Computed values

| compound | space group | system | theory | remark | result | experimental value |
|---|---|---|---|---|---|---|
| TiCr5Ga2 | No. 115 | - | DFT-HSE06 | - | D(E) averaged from about 0.2 eV below to about 0.2 eV above EF 0.347 states/eV per atom | - |
| MoGa | No. 221 | - | rSCAN | - | D(E) averaged from about 0.2 eV below to about 0.2 eV above EF 0.904 states/eV per atom; Fermi-surface average of vF 5.493 10⁵ m/s | - |
| MoPt2Cu | No. 139 | - | DFT-r2SCAN | - | D(E) averaged from about 0.2 eV below to about 0.2 eV above EF 0.751 states/eV per atom; Fermi-surface average of vF 3.248 10⁵ m/s | - |
| NbFe3 | No. 221 | - | DFT-r2SCAN | - | D(E) averaged from about 0.2 eV below to about 0.2 eV above EF 0.933 states/eV per atom; Fermi-surface average of vF 2.325 10⁵ m/s; spin polarization near the Fermi level -94.69 %; maximum local spin moment 2.075 μ_B | - |
| In3GaTe3Se | No. 8 | - | DFT (LDA) | - | D(E) averaged from about 0.2 eV below to about 0.2 eV above EF 0.418 states/eV per atom | - |
| SrLa2Cu3Ag3 | No. 189 | uniaxial strain ε = +1.6% along [11-20] | DFT-r2SCAN | - | D(E) averaged from about 0.2 eV below to about 0.2 eV above EF 0.625 states/eV per atom; elastic strain energy 0.750 meV/atom; σ (uniaxial, tension positive) 0.598 GPa | - |
| Mn6O | No. 162 | uniaxial strain ε = -2.25% along [11-20] | SCAN | - | D(E) averaged from about 0.2 eV below to about 0.2 eV above EF 1.024 states/eV per atom | - |
| TiNb2Mn3 | No. 123 | uniaxial strain ε = +2.4% along [001] | DFT-PBEsol | doubtful: the average over energy may be far from the value at the Fermi level itself, and can even change the other way | D(E) averaged from about 0.2 eV below to about 0.2 eV above EF 0.770 states/eV per atom | - |
| Na2Hg2CaBi2 | R-3m | - | optB88-vdW | - | D(E) averaged from about 0.2 eV below to about 0.2 eV above EF 0.359 states/eV per atom | - |
| ZrNbV2Ge2 | P4mm | - | LDA+SOC | - | D(E) averaged from about 0.2 eV below to about 0.2 eV above EF 0.469 states/eV per atom | - |
| Sr3Tl | No. 123 | - | r2SCAN+D3(BJ) | doubtful | D(E) averaged from about 0.2 eV below to about 0.2 eV above EF 0.881 states/eV per atom | - |
| rock-salt UBi | - | - | PBEsol+SOC | - | D(E) averaged from about 0.2 eV below to about 0.2 eV above EF 3.178 states/eV per atom; maximum local spin moment 2.088 μ_B; largest absolute orbital contribution to an atom's magnetic moment 3.455 μ_B | ordered moment 3 μB (for U, neutron diffraction) |